compound  symmetry  system  method  remark  result
m-HfO2  -  silicon substitutional on hafnium complexed with a sulfur substitutional on oxygen, charge +1, spin 1/2, on the O site with 4 Hf at a mean 2.20 Å, about C1 symmetry, nucleus: Si with 4 O at 1.66 to 1.83 Å and 1 S at 2.18 Å, part of the defect, 2.18 Å from the atom with the most spin  DFT-HSE06  this charge is never the stable one  integrated spin magnetization in the atom's Voronoi volume -0.005 electrons; s-orbital spin population in the atom's PAW sphere -0.001 electrons; p contribution to the site's PAW-sphere spin magnetisation -0.002 electrons; d-orbital spin population in the atom's PAW sphere -0.001 electrons
3C-SiC  F-43m  interstitial Si, 3C polytype, charge +3, spin 1/2, about C3v symmetry, nucleus: Si with 4 C at 1.81 to 2.00 Å and 1 Si at 2.38 Å, 2.38 Å from the atom with the most spin, mean of 3 alike  PBEsol on HSE06 geometries  the cell is far too small for this state  integrated spin magnetization in the atom's Voronoi volume 0.013 electrons
monoclinic ZrO2  -  tantalum substitutional on zirconium complexed with an aluminum substitutional on zirconium, charge -1, spin 1/2, about C1 symmetry, nucleus: Ta with 7 O at 2.02 to 2.23 Å, part of the defect and with the most spin  r²SCAN on HSE06 geometries  -  integrated spin magnetization in the atom's Voronoi volume 0.542 electrons
diamond cubic Si  Fd-3m  substitutional selenium atom complexed with a substitutional arsenic atom, charge 0, spin 1/2, about C3v symmetry, nucleus: Si with 4 Si at 2.36 Å, 4.46 Å from the atom with the most spin, mean of 3 alike  r²SCAN on HSE06 geometries  probably depends on the cell's size  integrated spin magnetization in the atom's Voronoi volume 0.002 electrons